formula; system; theory; remark; stable charge with the Fermi level at the VBM of β-Ga2O3 [e]; stable charge with the Fermi level at the CBM of β-Ga2O3 [e]
V_O near the a-Al2O3/β-Ga2O3(-201) interface; a-Al2O3 side, 2.6 Å from interface 2, site with 3 Al nearest neighbors; r2SCAN; "one site in one model; shallow levels aren't counted; includes a wider rearrangement of the stack; a lower structure may be missing"; 2; 0.00